DFT results

As4O7 (R-3m) | HSE06 | calculated bandgap 5.16 eV
SnSb2Te3 (P-3m1) | r²SCAN | ΔE_f -0.02 eV per atom